First-principles data

SO2 in Aea2 was studied in rVV10, where its lowest Γ-point phonon frequency excluding acoustic modes (imaginary reported as negative) equals 71.57 cm-1.
Cd4SSeTe2 in P-42m, no. 111 was studied in hybrid DFT (HSE06), where its lowest Γ-point phonon frequency excluding acoustic modes (imaginary reported as negative) equals 43.11 cm-1.
Within PET-MAD-S 1.6 (machine-learned potential), LaAgSb2 in P4/nmm is found to have a lowest Γ-point phonon frequency excluding acoustic modes (imaginary reported as negative) of 43.20 cm-1.
Within DFT (r2SCAN), MnFe2CuN in P4/mmm is found to have a lowest Γ-point phonon frequency excluding acoustic modes (imaginary reported as negative) of 144.1 cm-1.
potassium lead hafnium telluride (K2PbHfTe4) in P2/m, no. 10 (at 2 GPa) was studied in DFT (r2SCAN), where its lowest Γ-point phonon frequency excluding acoustic modes (imaginary reported as negative) equals 39.05 cm-1.
delta-GaSe in P63mc was studied in r2SCAN+D3(BJ), where its lowest Γ-point phonon frequency excluding acoustic modes (imaginary reported as negative) equals 12.44 cm-1.
SrGaP in P4/nmm was studied in hybrid DFT (HSE06), where its lowest Γ-point phonon frequency excluding acoustic modes (imaginary reported as negative) equals -49.25 cm-1.
Ga2SeTe2 in Imm2, no. 44 was studied in DFT (r2SCAN), where its lowest Γ-point phonon frequency excluding acoustic modes (imaginary reported as negative) equals 50.87 cm-1, its average high-frequency dielectric constant equals 8.185 and its static refractive index n(0) averaged over directions equals 2.861.